Relaxed structures from a DFT study of the etch step (*N)2(*NH)SiCl + HF(g) + H2O(g) → (*N)2SiClF···*NH2 + H2O(g) (HF adding across the Si-N back bond (to *NH), with H2O as the proton's relay) on β-Si3N4(0001) with 6.0 NH2 and 6.0 NH per nm²

They can include metastable forms, forms that only their symmetry keeps from distorting, and reference structures, such as a clean host or a free molecule. Many lattices were held, and may come from another functional. Learned potentials proposed many of the starting structures, and made any amorphous part.

A slab (1 Cl, 1 F, 46 H, 68 N, 1 O and 45 Si atoms), relaxed in r2SCAN+rVV10 with the first 60 atoms held:
162
Lattice="13.1581 0 0 -6.5791 11.3953 0 0 0 25" pbc="T T F"
H 10.907 0.976 6
H 6.859 1.361 6
H 1.971 1.461 6
H 4.328 4.775 6
H 0.28 5.159 6
H 8.55 5.26 6
H -2.251 8.573 6
H 6.859 8.958 6
H 1.971 9.058 6
H 4.546 1.866 6.36
H -0.657 2.727 6.36
H 9.269 3.005 6.359
H -2.033 5.664 6.36
H 5.922 6.525 6.36
H 2.689 6.803 6.359
H 4.546 9.463 6.36
H -0.657 10.323 6.36
H -3.89 10.602 6.359
N 8.772 0 7.197
Si 10.487 0.212 7.197
Si 7.731 1.379 7.197
Si 1.52 2.207 7.197
N -0.203 2.392 7.197
N 4.609 2.426 7.197
N 8.752 2.779 7.197
N 2.193 3.798 7.197
Si 3.908 4.011 7.197
Si 1.152 5.177 7.197
Si 8.099 6.006 7.197
N -1.97 6.225 7.197
N 6.376 6.191 7.197
N 2.173 6.577 7.197
N -4.386 7.597 7.197
Si -2.672 7.809 7.197
Si 7.731 8.975 7.197
Si 1.52 9.804 7.197
N -0.203 9.989 7.197
N 4.609 10.023 7.197
N -4.406 10.375 7.197
N 4.386 0 8.649
N 10.985 1.02 8.649
N 1.97 1.372 8.649
N 6.783 1.406 8.649
Si 5.059 1.591 8.649
Si -1.152 2.42 8.649
Si 9.251 3.586 8.649
N -2.193 3.799 8.649
N 4.406 4.818 8.649
N 0.203 5.205 8.649
N 8.549 5.171 8.649
Si -1.52 5.389 8.649
Si 5.427 6.218 8.649
Si 2.672 7.384 8.649
N 4.386 7.597 8.649
N -2.173 8.617 8.649
N 1.97 8.969 8.649
N 6.782 9.003 8.649
Si 5.059 9.188 8.649
Si -1.152 10.017 8.649
Si -3.908 11.183 8.649
N 8.773 -0.001 10.13
Si 10.493 0.198 10.101
Si 7.739 1.388 10.101
Si 1.509 2.212 10.094
N -0.217 2.389 10.099
N 4.613 2.413 10.095
N 8.761 2.79 10.093
N 2.19 3.801 10.129
Si 3.913 4.002 10.103
Si 1.157 5.194 10.102
Si 8.085 6.007 10.102
N -1.964 6.21 10.092
N 6.361 6.187 10.094
N 2.179 6.593 10.095
N -4.385 7.597 10.128
Si -2.665 7.798 10.102
Si 7.737 8.985 10.102
Si 1.505 9.805 10.102
N -0.22 9.989 10.095
N 4.619 10.011 10.093
N -4.403 10.393 10.092
N 4.387 0.001 11.648
N 10.99 0.999 11.557
N 1.961 1.38 11.558
N 6.796 1.416 11.554
Si 5.077 1.587 11.553
Si -1.171 2.403 11.553
Si 9.242 3.601 11.554
N 4.407 4.803 11.555
N 0.209 5.225 11.559
N 8.532 5.174 11.554
Si -1.514 5.387 11.554
Si 5.417 6.204 11.556
Si 2.675 7.408 11.552
N 4.391 7.598 11.639
N -2.164 8.595 11.556
N 1.953 8.976 11.556
N 6.794 9.007 11.55
Si 5.079 9.184 11.554
Si -1.163 10.003 11.558
Si -3.909 11.187 11.555
N 10.965 3.795 11.65
N -0.155 2.423 12.942
N 4.569 2.467 12.928
N 8.752 2.725 12.934
N -2.035 6.242 12.938
N 6.417 6.204 12.939
N 2.194 6.533 12.935
N -0.154 10.015 12.937
N 4.566 10.051 12.933
N -4.41 10.303 12.912
Si 10.476 0.223 13.024
Si 7.723 1.364 13.019
Si 1.533 2.258 12.969
Si 3.909 4.04 13.034
Si 1.151 5.188 13.009
Si 8.11 6.001 13.021
Si -2.69 7.828 13.022
Si 7.717 8.953 13.02
Si 1.54 9.804 13.024
N 2.194 3.817 13.148
N 8.77 0.002 13.183
N 8.767 7.589 13.178
H 9.505 2.688 13.622
H -2.507 5.613 13.593
H 2.961 6.471 13.608
H 6.071 6.868 13.633
H 4.17 9.416 13.628
H -0.511 10.668 13.634
H 4.367 1.853 13.71
H -0.535 3.046 13.65
H -3.734 10.353 13.67
N 10.922 1.127 14.427
N 6.731 1.313 14.436
N 4.304 4.913 14.448
N 8.687 5.17 14.421
H -0.593 5.875 14.364
N -2.235 8.714 14.429
N 6.717 8.881 14.423
N 2.107 8.981 14.427
N 0.184 5.223 14.462
H 11.908 1.255 14.61
H 6.169 2.127 14.647
H 8.369 4.222 14.571
H 1.83 8.022 14.577
H -1.253 8.898 14.575
H 6.081 9.652 14.576
H 5.263 5.138 14.661
Cl 2.05 1.275 14.77
H 0.787 5.553 15.218
H 10.436 0.859 15.273
H 7.221 1.002 15.266
H 3.736 4.756 15.275
H 8.65 5.709 15.276
H -2.686 8.418 15.284
H 7.217 8.655 15.274
H 2.087 9.514 15.286
H 0.025 3.843 15.704
H 0.732 2.536 16.139
O 0.315 3.333 16.503
H 1.509 4.227 16.769
F 2.231 4.894 16.762

A slab (1 Cl, 1 F, 46 H, 68 N, 1 O and 45 Si atoms), relaxed in r2SCAN+rVV10 with the first 60 atoms held:
162
Lattice="13.1581 0 0 -6.5791 11.3953 0 0 0 25" pbc="T T F"
H 10.907 0.976 6
H 6.859 1.361 6
H 1.971 1.461 6
H 4.328 4.775 6
H 0.28 5.159 6
H 8.55 5.26 6
H -2.251 8.573 6
H 6.859 8.958 6
H 1.971 9.058 6
H 4.546 1.866 6.36
H -0.657 2.727 6.36
H 9.269 3.005 6.359
H -2.033 5.664 6.36
H 5.922 6.525 6.36
H 2.689 6.803 6.359
H 4.546 9.463 6.36
H -0.657 10.323 6.36
H -3.89 10.602 6.359
N 8.772 0 7.197
Si 10.487 0.212 7.197
Si 7.731 1.379 7.197
Si 1.52 2.207 7.197
N -0.203 2.392 7.197
N 4.609 2.426 7.197
N 8.752 2.779 7.197
N 2.193 3.798 7.197
Si 3.908 4.011 7.197
Si 1.152 5.177 7.197
Si 8.099 6.006 7.197
N -1.97 6.225 7.197
N 6.376 6.191 7.197
N 2.173 6.577 7.197
N -4.386 7.597 7.197
Si -2.672 7.809 7.197
Si 7.731 8.975 7.197
Si 1.52 9.804 7.197
N -0.203 9.989 7.197
N 4.609 10.023 7.197
N -4.406 10.375 7.197
N 4.386 0 8.649
N 10.985 1.02 8.649
N 1.97 1.372 8.649
N 6.783 1.406 8.649
Si 5.059 1.591 8.649
Si -1.152 2.42 8.649
Si 9.251 3.586 8.649
N -2.193 3.799 8.649
N 4.406 4.818 8.649
N 0.203 5.205 8.649
N 8.549 5.171 8.649
Si -1.52 5.389 8.649
Si 5.427 6.218 8.649
Si 2.672 7.384 8.649
N 4.386 7.597 8.649
N -2.173 8.617 8.649
N 1.97 8.969 8.649
N 6.782 9.003 8.649
Si 5.059 9.188 8.649
Si -1.152 10.017 8.649
Si -3.908 11.183 8.649
N 8.781 0.003 10.134
Si 10.499 0.196 10.111
Si 7.739 1.387 10.102
Si 1.52 2.212 10.089
N -0.215 2.394 10.112
N 4.612 2.414 10.094
N 8.767 2.788 10.095
N 2.193 3.797 10.101
Si 3.914 4.004 10.1
Si 1.161 5.189 10.092
Si 8.081 6.006 10.103
N -1.972 6.209 10.088
N 6.357 6.192 10.097
N 2.177 6.593 10.097
N 8.769 7.594 10.125
Si -2.671 7.798 10.101
Si 7.732 8.977 10.102
Si 1.508 9.805 10.105
N -0.217 9.99 10.094
N 4.621 10.011 10.099
N -4.405 10.382 10.084
N 1.964 1.359 11.539
N 6.792 1.41 11.549
Si -1.197 2.417 11.531
N 4.397 4.816 11.546
N 0.2 5.185 11.525
N -2.177 8.599 11.55
N 6.785 8.99 11.548
Si -3.903 11.164 11.546
N 11.012 0.995 11.589
Si 5.075 1.587 11.552
Si 9.23 3.604 11.56
N 8.526 5.173 11.554
Si -1.511 5.397 11.551
Si 5.412 6.208 11.563
Si 2.657 7.401 11.567
N 1.955 8.978 11.556
Si 5.071 9.181 11.565
Si -1.165 9.997 11.557
N -2.192 11.394 11.645
N 10.962 3.798 11.665
N 4.377 7.597 11.661
N 4.569 2.483 12.916
N 8.732 2.724 12.93
N -2.022 6.259 12.923
N 2.121 6.545 12.946
N -0.163 9.994 12.936
N 4.582 10.067 12.947
N -4.421 10.283 12.894
Si 7.71 1.358 13.017
Si 1.669 2.227 12.977
N -0.145 2.376 13.036
N 2.182 3.818 13.033
Si 3.893 4.054 13.02
Si 1.107 5.176 13.005
Si 8.105 5.989 13.032
N 6.405 6.172 12.953
Si -2.696 7.827 13.021
Si 7.708 8.936 13.018
Si 1.53 9.792 13.029
Si 10.455 0.221 13.062
N 8.759 7.577 13.172
N 2.174 11.389 13.165
H -0.457 1.593 13.609
H 9.466 2.717 13.637
H -0.327 3.248 13.64
H -2.416 5.625 13.619
H 4.439 1.892 13.73
H 2.853 6.5 13.657
H 6.044 6.803 13.669
H 4.227 9.429 13.66
H -3.773 10.367 13.672
H -0.545 10.607 13.655
N 0.108 4.886 14.346
N 6.727 1.311 14.437
N 8.69 5.166 14.428
N -2.255 8.71 14.433
N 6.723 8.871 14.429
N 2.098 8.99 14.439
N 10.802 1.101 14.497
N 4.17 4.884 14.486
H 8.354 4.234 14.62
H -0.602 5.56 14.588
H 1.78 8.055 14.646
H -1.268 8.83 14.616
H 6.128 9.663 14.63
Cl 2.165 1.253 14.706
H 6.208 2.137 14.7
H 5.1 5.08 14.821
H 11.624 1.45 14.998
H 7.167 0.899 15.249
H 10.054 1.015 15.173
H 0.685 4.567 15.189
H 3.515 4.627 15.23
H 8.732 5.722 15.272
H -2.74 8.421 15.273
H 7.218 8.578 15.262
H 2.155 9.555 15.276
O -0.382 2.358 16.24
F 1.59 3.933 16.205
H 0.432 2.98 16.262
H -0.229 1.769 16.985

A slab (1 Cl, 1 F, 46 H, 68 N, 1 O and 45 Si atoms), relaxed in r2SCAN+rVV10 with the first 60 atoms held:
162
Lattice="13.1581 0 0 -6.5791 11.3953 0 0 0 25" pbc="T T F"
H 10.907 0.976 6
H 6.859 1.361 6
H 1.971 1.461 6
H 4.328 4.775 6
H 0.28 5.159 6
H 8.55 5.26 6
H -2.251 8.573 6
H 6.859 8.958 6
H 1.971 9.058 6
H 4.546 1.866 6.36
H -0.657 2.727 6.36
H 9.269 3.005 6.359
H -2.033 5.664 6.36
H 5.922 6.525 6.36
H 2.689 6.803 6.359
H 4.546 9.463 6.36
H -0.657 10.323 6.36
H -3.89 10.602 6.359
N 8.772 0 7.197
Si 10.487 0.212 7.197
Si 7.731 1.379 7.197
Si 1.52 2.207 7.197
N -0.203 2.392 7.197
N 4.609 2.426 7.197
N 8.752 2.779 7.197
N 2.193 3.798 7.197
Si 3.908 4.011 7.197
Si 1.152 5.177 7.197
Si 8.099 6.006 7.197
N -1.97 6.225 7.197
N 6.376 6.191 7.197
N 2.173 6.577 7.197
N -4.386 7.597 7.197
Si -2.672 7.809 7.197
Si 7.731 8.975 7.197
Si 1.52 9.804 7.197
N -0.203 9.989 7.197
N 4.609 10.023 7.197
N -4.406 10.375 7.197
N 4.386 0 8.649
N 10.985 1.02 8.649
N 1.97 1.372 8.649
N 6.783 1.406 8.649
Si 5.059 1.591 8.649
Si -1.152 2.42 8.649
Si 9.251 3.586 8.649
N -2.193 3.799 8.649
N 4.406 4.818 8.649
N 0.203 5.205 8.649
N 8.549 5.171 8.649
Si -1.52 5.389 8.649
Si 5.427 6.218 8.649
Si 2.672 7.384 8.649
N 4.386 7.597 8.649
N -2.173 8.617 8.649
N 1.97 8.969 8.649
N 6.782 9.003 8.649
Si 5.059 9.188 8.649
Si -1.152 10.017 8.649
Si -3.908 11.183 8.649
N 8.772 0.003 10.128
Si 10.49 0.191 10.095
Si 7.736 1.393 10.107
Si 1.517 2.21 10.096
N -0.21 2.394 10.098
N 4.612 2.409 10.099
N 8.763 2.79 10.095
N 2.194 3.794 10.118
Si 3.915 3.999 10.099
Si 1.158 5.186 10.106
Si 8.086 6.008 10.106
N -1.957 6.219 10.091
N 6.359 6.183 10.094
N 2.174 6.591 10.094
N -4.386 7.599 10.113
Si -2.668 7.802 10.103
Si 7.737 8.984 10.101
Si 1.5 9.807 10.102
N -0.224 9.994 10.098
N 4.618 10.009 10.093
N -4.407 10.397 10.095
Si -1.212 2.422 11.496
Si -1.501 5.398 11.549
Si 2.673 7.413 11.545
N 6.793 9.006 11.547
N 11.007 0.99 11.555
N 1.924 1.372 11.577
N 6.8 1.422 11.567
Si 5.079 1.584 11.56
Si 9.239 3.617 11.553
N -2.191 3.809 11.597
N 4.394 4.801 11.551
N 0.219 5.19 11.567
N 8.531 5.182 11.556
Si 5.417 6.198 11.558
N 4.389 7.591 11.629
N -2.172 8.594 11.558
N 1.95 8.981 11.553
Si 5.081 9.172 11.552
Si -1.171 9.999 11.564
Si -3.917 11.18 11.567
N 4.379 0.002 11.652
N 4.529 2.462 12.925
N 8.802 2.708 12.92
N -2.018 6.24 12.93
N 6.404 6.182 12.945
N 2.178 6.565 12.932
N -0.163 10.013 12.943
N 4.55 10.02 12.934
N -4.431 10.309 12.927
Si 10.467 0.191 13.007
Si 7.742 1.38 13.034
Si 1.559 2.258 12.996
N -0.224 2.406 13.013
Si 3.878 4.042 13.019
Si -2.69 7.808 13.027
Si 7.719 8.936 13.018
Si 1.53 9.802 13.025
N 2.155 3.826 13.115
Si 1.141 5.233 13.054
Si 8.102 5.994 13.051
N 8.771 7.583 13.13
N 2.191 11.393 13.165
H -0.681 1.587 13.605
H -0.611 3.173 13.601
H 2.911 6.546 13.641
H 6.06 6.846 13.641
H 4.126 9.378 13.606
H 4.368 1.858 13.724
H 9.339 2.985 13.74
H -2.096 5.602 13.723
H -3.759 10.356 13.689
H -0.515 10.657 13.652
N 11.242 0.948 14.363
N 4.262 4.909 14.443
N -2.256 8.686 14.442
N 6.726 8.825 14.419
N 2.102 8.997 14.44
N 6.763 1.358 14.457
N 8.435 5.221 14.537
N 0.329 5.37 14.548
H 6.184 2.177 14.595
H -0.174 6.249 14.621
H 1.793 8.055 14.633
H -1.282 8.886 14.616
H 6.105 9.589 14.636
H 10.931 1.857 14.713
H 7.923 4.369 14.728
H 5.22 5.133 14.669
Cl 1.953 1.319 14.796
F -2.053 3.749 14.76
H 9.396 5.048 14.816
H -0.306 4.652 14.897
H 11.395 0.328 15.15
H 7.195 8.473 15.243
H 7.347 1.246 15.282
H 3.702 4.705 15.259
H -2.732 8.392 15.285
H 2.086 9.568 15.276
H 10.018 3.19 15.856
O 9.282 2.694 16.297
H 9.276 3.011 17.204

A slab (1 Cl, 1 F, 46 H, 68 N, 1 O and 45 Si atoms), relaxed in r2SCAN+rVV10 with the first 60 atoms held:
162
Lattice="13.1581 0 0 -6.5791 11.3953 0 0 0 25" pbc="T T F"
H 10.907 0.976 6
H 6.859 1.361 6
H 1.971 1.461 6
H 4.328 4.775 6
H 0.28 5.159 6
H 8.55 5.26 6
H -2.251 8.573 6
H 6.859 8.958 6
H 1.971 9.058 6
H 4.546 1.866 6.36
H -0.657 2.727 6.36
H 9.269 3.005 6.359
H -2.033 5.664 6.36
H 5.922 6.525 6.36
H 2.689 6.803 6.359
H 4.546 9.463 6.36
H -0.657 10.323 6.36
H -3.89 10.602 6.359
N 8.772 0 7.197
Si 10.487 0.212 7.197
Si 7.731 1.379 7.197
Si 1.52 2.207 7.197
N -0.203 2.392 7.197
N 4.609 2.426 7.197
N 8.752 2.779 7.197
N 2.193 3.798 7.197
Si 3.908 4.011 7.197
Si 1.152 5.177 7.197
Si 8.099 6.006 7.197
N -1.97 6.225 7.197
N 6.376 6.191 7.197
N 2.173 6.577 7.197
N -4.386 7.597 7.197
Si -2.672 7.809 7.197
Si 7.731 8.975 7.197
Si 1.52 9.804 7.197
N -0.203 9.989 7.197
N 4.609 10.023 7.197
N -4.406 10.375 7.197
N 4.386 0 8.649
N 10.985 1.02 8.649
N 1.97 1.372 8.649
N 6.783 1.406 8.649
Si 5.059 1.591 8.649
Si -1.152 2.42 8.649
Si 9.251 3.586 8.649
N -2.193 3.799 8.649
N 4.406 4.818 8.649
N 0.203 5.205 8.649
N 8.549 5.171 8.649
Si -1.52 5.389 8.649
Si 5.427 6.218 8.649
Si 2.672 7.384 8.649
N 4.386 7.597 8.649
N -2.173 8.617 8.649
N 1.97 8.969 8.649
N 6.782 9.003 8.649
Si 5.059 9.188 8.649
Si -1.152 10.017 8.649
Si -3.908 11.183 8.649
Si 10.491 0.188 10.093
Si 7.743 1.372 10.093
N -0.211 2.386 10.09
N 4.619 2.419 10.088
N 8.763 2.779 10.089
N 2.192 3.784 10.13
Si 3.907 4.002 10.094
Si 1.164 5.174 10.096
Si 8.085 6.017 10.096
N -1.954 6.218 10.091
N 6.362 6.194 10.089
N 2.171 6.588 10.092
N -4.384 7.604 10.125
Si -2.664 7.804 10.104
Si 7.739 8.997 10.103
Si 1.497 9.798 10.102
N -0.226 9.989 10.098
N 4.623 10.009 10.095
N -4.415 10.414 10.107
N 2.199 11.383 10.115
Si 1.522 2.186 10.165
N 6.811 1.375 11.538
Si 5.096 1.601 11.541
Si -1.211 2.413 11.478
Si 9.234 3.606 11.536
N 4.371 4.844 11.524
N 8.532 5.175 11.544
Si -1.496 5.394 11.546
Si 5.408 6.212 11.54
N 6.781 8.976 11.544
N 10.987 0.993 11.555
N 10.955 3.809 11.619
N 0.221 5.176 11.553
Si 2.658 7.396 11.554
N 4.375 7.599 11.646
N -2.175 8.602 11.558
N 1.941 8.968 11.555
Si 5.072 9.175 11.552
Si -1.181 10.018 11.56
Si -3.933 11.21 11.595
N 4.376 0.021 11.652
N 1.919 1.387 11.693
N -0.235 2.433 12.942
N 4.739 2.57 12.889
N 8.745 2.718 12.908
N 6.408 6.18 12.925
N -2.012 6.253 12.923
N 2.158 6.529 12.941
N -0.174 10.007 12.943
N 4.57 10.038 12.942
N -4.443 10.255 12.909
Si 10.458 0.197 13.018
Si 7.72 1.356 13.012
Si 3.921 4.053 12.995
Si 1.166 5.15 13.014
Si 8.1 5.983 13.011
Si -2.691 7.824 13.022
Si 7.703 8.905 13.009
Si 1.519 9.797 13.018
N 2.181 11.386 13.148
N 2.218 3.786 13.162
N 8.768 7.557 13.181
Si 1.579 2.197 13.309
H -0.429 3.325 13.44
H -0.776 1.793 13.596
H -2.373 5.615 13.629
H 2.914 6.489 13.627
H 6.063 6.842 13.621
H 4.116 9.401 13.601
H -0.536 10.655 13.643
H 4.515 1.954 13.667
H 9.237 3.022 13.738
H -3.783 10.327 13.678
N 11.105 0.977 14.416
N 0.121 5.024 14.374
N 4.295 4.952 14.424
N 8.614 5.13 14.439
N -2.251 8.69 14.437
N 6.711 8.798 14.414
N 2.104 8.987 14.423
N 6.791 1.311 14.458
Cl 3.003 1.01 14.631
H 5.267 5.137 14.627
H -0.507 5.785 14.587
H 1.793 8.043 14.605
H -1.282 8.909 14.612
H 5.963 9.45 14.591
H 6.164 2.057 14.716
H 8.057 4.326 14.703
F 0.903 2.343 14.911
H 11.724 0.448 15.037
H 10.541 1.617 14.957
H 0.488 4.558 15.192
H 3.801 4.623 15.245
H 8.72 5.741 15.24
H 7.223 0.88 15.262
H 7.121 8.429 15.259
H -2.764 8.494 15.285
H 2.135 9.543 15.267
H -5.909 10.749 15.554
H 0.552 0.818 15.92
O -6.44 11.35 16.093

A slab (1 Cl, 1 F, 46 H, 68 N, 1 O and 45 Si atoms), relaxed in r2SCAN+rVV10 with the first 60 atoms held:
162
Lattice="13.1581 0 0 -6.5791 11.3953 0 0 0 25" pbc="T T F"
H 10.907 0.976 6
H 6.859 1.361 6
H 1.971 1.461 6
H 4.328 4.775 6
H 0.28 5.159 6
H 8.55 5.26 6
H -2.251 8.573 6
H 6.859 8.958 6
H 1.971 9.058 6
H 4.546 1.866 6.36
H -0.657 2.727 6.36
H 9.269 3.005 6.359
H -2.033 5.664 6.36
H 5.922 6.525 6.36
H 2.689 6.803 6.359
H 4.546 9.463 6.36
H -0.657 10.323 6.36
H -3.89 10.602 6.359
N 8.772 0 7.197
Si 10.487 0.212 7.197
Si 7.731 1.379 7.197
Si 1.52 2.207 7.197
N -0.203 2.392 7.197
N 4.609 2.426 7.197
N 8.752 2.779 7.197
N 2.193 3.798 7.197
Si 3.908 4.011 7.197
Si 1.152 5.177 7.197
Si 8.099 6.006 7.197
N -1.97 6.225 7.197
N 6.376 6.191 7.197
N 2.173 6.577 7.197
N -4.386 7.597 7.197
Si -2.672 7.809 7.197
Si 7.731 8.975 7.197
Si 1.52 9.804 7.197
N -0.203 9.989 7.197
N 4.609 10.023 7.197
N -4.406 10.375 7.197
N 4.386 0 8.649
N 10.985 1.02 8.649
N 1.97 1.372 8.649
N 6.783 1.406 8.649
Si 5.059 1.591 8.649
Si -1.152 2.42 8.649
Si 9.251 3.586 8.649
N -2.193 3.799 8.649
N 4.406 4.818 8.649
N 0.203 5.205 8.649
N 8.549 5.171 8.649
Si -1.52 5.389 8.649
Si 5.427 6.218 8.649
Si 2.672 7.384 8.649
N 4.386 7.597 8.649
N -2.173 8.617 8.649
N 1.97 8.969 8.649
N 6.782 9.003 8.649
Si 5.059 9.188 8.649
Si -1.152 10.017 8.649
Si -3.908 11.183 8.649
Si 10.492 0.198 10.1
Si 7.739 1.388 10.101
Si 1.51 2.209 10.098
N -0.216 2.387 10.097
N 4.615 2.413 10.096
N 8.762 2.789 10.093
N 2.192 3.799 10.126
Si 3.915 4.001 10.1
Si 1.159 5.191 10.099
Si 8.086 6.009 10.101
N -1.962 6.21 10.094
N 6.36 6.19 10.091
N 2.179 6.593 10.095
N -4.384 7.598 10.124
Si -2.665 7.798 10.105
Si 7.738 8.985 10.102
Si 1.504 9.805 10.102
N -0.219 9.988 10.095
N 4.621 10.012 10.095
N -4.403 10.393 10.094
N 2.194 11.394 10.13
Si -1.171 2.406 11.548
N 8.529 5.176 11.55
N 10.985 1.004 11.556
N 1.965 1.378 11.562
N 6.795 1.409 11.552
Si 5.077 1.58 11.551
Si 9.239 3.607 11.552
N 4.408 4.805 11.552
N 0.211 5.217 11.554
Si -1.512 5.387 11.558
Si 5.419 6.21 11.554
Si 2.674 7.408 11.552
N 4.389 7.601 11.643
N -2.162 8.592 11.56
N 1.953 8.977 11.557
N 6.797 9.004 11.553
Si 5.084 9.186 11.558
Si -1.163 9.999 11.558
Si -3.91 11.183 11.561
N -2.193 11.392 11.647
N 10.964 3.796 11.654
N -0.156 2.407 12.933
N 4.565 2.459 12.927
N 8.738 2.719 12.92
N -2.007 6.245 12.945
N 6.415 6.206 12.935
N 2.183 6.532 12.935
N -0.154 10.018 12.937
N 4.569 10.058 12.937
N -4.412 10.305 12.92
Si 10.472 0.228 13.016
Si 7.718 1.358 13.019
Si 1.532 2.242 12.984
Si 3.906 4.032 13.016
Si 1.153 5.177 12.999
Si 8.111 5.997 13.028
Si -2.681 7.823 13.032
Si 7.727 8.944 13.022
Si 1.538 9.804 13.024
N 2.195 3.811 13.143
N 8.771 0.001 13.188
N 8.776 7.58 13.165
H -0.522 3.026 13.648
H -2.422 5.616 13.635
H 2.942 6.479 13.616
H 6.084 6.884 13.624
H 4.18 9.423 13.635
H -0.516 10.666 13.636
H 4.329 1.839 13.694
H 9.434 2.772 13.657
H -3.748 10.362 13.689
N 6.731 1.309 14.436
N 4.321 4.913 14.437
N 8.636 5.158 14.42
N -2.233 8.699 14.447
N 6.727 8.858 14.425
N 2.101 8.976 14.429
N 10.953 1.104 14.456
N 0.191 5.171 14.461
H -0.419 5.983 14.534
H 11.961 1.117 14.592
H 6.15 2.111 14.638
H 8.267 4.248 14.644
H 5.293 5.149 14.581
H 1.799 8.021 14.561
H -1.247 8.897 14.552
H 6.115 9.642 14.603
Cl 2.01 1.322 14.802
H -1.001 4.091 15.243
H 8.926 5.679 15.238
H 10.528 0.676 15.275
H 7.211 0.997 15.271
H 11.046 2.972 15.324
H 3.89 4.57 15.286
H 0.804 5.143 15.273
H -2.592 8.269 15.294
H 7.234 8.603 15.264
H 2.033 9.504 15.289
O -1.712 3.71 15.823
H -2.359 5.011 16.246
F -2.611 5.929 16.475

A slab (1 Cl, 1 F, 46 H, 68 N, 1 O and 45 Si atoms), relaxed in r2SCAN+rVV10 with the first 60 atoms held:
162
Lattice="13.1581 0 0 -6.5791 11.3953 0 0 0 25" pbc="T T F"
H 10.907 0.976 6
H 6.859 1.361 6
H 1.971 1.461 6
H 4.328 4.775 6
H 0.28 5.159 6
H 8.55 5.26 6
H -2.251 8.573 6
H 6.859 8.958 6
H 1.971 9.058 6
H 4.546 1.866 6.36
H -0.657 2.727 6.36
H 9.269 3.005 6.359
H -2.033 5.664 6.36
H 5.922 6.525 6.36
H 2.689 6.803 6.359
H 4.546 9.463 6.36
H -0.657 10.323 6.36
H -3.89 10.602 6.359
N 8.772 0 7.197
Si 10.487 0.212 7.197
Si 7.731 1.379 7.197
Si 1.52 2.207 7.197
N -0.203 2.392 7.197
N 4.609 2.426 7.197
N 8.752 2.779 7.197
N 2.193 3.798 7.197
Si 3.908 4.011 7.197
Si 1.152 5.177 7.197
Si 8.099 6.006 7.197
N -1.97 6.225 7.197
N 6.376 6.191 7.197
N 2.173 6.577 7.197
N -4.386 7.597 7.197
Si -2.672 7.809 7.197
Si 7.731 8.975 7.197
Si 1.52 9.804 7.197
N -0.203 9.989 7.197
N 4.609 10.023 7.197
N -4.406 10.375 7.197
N 4.386 0 8.649
N 10.985 1.02 8.649
N 1.97 1.372 8.649
N 6.783 1.406 8.649
Si 5.059 1.591 8.649
Si -1.152 2.42 8.649
Si 9.251 3.586 8.649
N -2.193 3.799 8.649
N 4.406 4.818 8.649
N 0.203 5.205 8.649
N 8.549 5.171 8.649
Si -1.52 5.389 8.649
Si 5.427 6.218 8.649
Si 2.672 7.384 8.649
N 4.386 7.597 8.649
N -2.173 8.617 8.649
N 1.97 8.969 8.649
N 6.782 9.003 8.649
Si 5.059 9.188 8.649
Si -1.152 10.017 8.649
Si -3.908 11.183 8.649
N 8.771 -0.001 10.123
Si 10.491 0.198 10.104
Si 7.739 1.388 10.102
Si 1.507 2.211 10.099
N -0.219 2.389 10.1
N 4.613 2.412 10.096
N 8.759 2.792 10.096
N 2.19 3.801 10.13
Si 3.914 4 10.101
Si 1.158 5.193 10.099
Si 8.088 6.009 10.101
N -1.962 6.211 10.093
N 6.362 6.185 10.093
N 2.179 6.592 10.094
N -4.382 7.598 10.124
Si -2.663 7.799 10.102
Si 7.74 8.986 10.1
Si 1.504 9.805 10.101
N -0.22 9.99 10.094
N 4.619 10.01 10.089
N -4.404 10.397 10.096
Si 2.675 7.411 11.549
N 6.797 9.001 11.546
Si 5.081 9.178 11.544
N 4.386 0 11.649
N 10.981 0.995 11.56
N 1.962 1.388 11.568
N 6.796 1.416 11.555
Si 5.079 1.583 11.553
Si -1.182 2.397 11.551
Si 9.24 3.606 11.556
N 4.41 4.799 11.555
N 0.209 5.224 11.558
N 8.535 5.182 11.555
Si -1.515 5.388 11.555
Si 5.42 6.203 11.554
N 4.392 7.592 11.633
N -2.165 8.598 11.555
N 1.951 8.975 11.553
Si -1.161 10.004 11.559
Si -3.912 11.193 11.56
N 10.962 3.798 11.651
N -0.163 2.423 12.931
N 4.56 2.457 12.931
N 8.736 2.739 12.936
N 6.416 6.204 12.943
N -2.019 6.251 12.942
N 2.192 6.532 12.932
N -0.152 10.012 12.938
N 4.571 10.039 12.912
N -4.422 10.322 12.923
Si 10.482 0.204 13.039
Si 7.725 1.364 13.022
Si 1.518 2.254 12.987
Si 3.906 4.03 13.021
Si 1.156 5.183 12.998
Si 8.112 6.007 13.025
Si -2.69 7.833 13.021
Si 7.715 8.962 13.019
Si 1.545 9.811 13.022
N 8.771 0.007 13.163
N 2.193 3.816 13.156
N 8.767 7.598 13.171
H -2.488 5.624 13.601
H 2.951 6.487 13.614
H 6.08 6.889 13.623
H 4.221 9.414 13.636
H -0.503 10.668 13.636
H 4.356 1.838 13.709
H 9.397 2.829 13.702
H -0.596 2.919 13.702
H -3.755 10.379 13.688
N 6.739 1.31 14.442
N 4.322 4.911 14.443
N 8.701 5.212 14.432
H -0.501 6.006 14.374
N -2.238 8.717 14.43
N 6.715 8.881 14.424
N 2.113 8.995 14.426
N 10.993 0.893 14.506
N 0.19 5.26 14.469
H 6.189 2.137 14.636
H 5.298 5.135 14.586
H 1.805 8.053 14.614
H -1.26 8.924 14.578
H 6.094 9.661 14.595
H 11.965 1.108 14.657
H 8.423 4.277 14.69
Cl 1.961 1.34 14.83
H 10.376 1.386 15.135
H 0.816 5.504 15.236
H 7.269 1.057 15.268
H 3.894 4.556 15.289
H 8.784 5.793 15.255
H -2.697 8.438 15.286
H 7.221 8.641 15.267
H 2.19 9.555 15.264
H -0.66 4.151 15.418
H 10.577 3.234 16.127
O -1.12 3.568 16.105
F 9.641 2.944 16.151
H -0.511 2.851 16.308
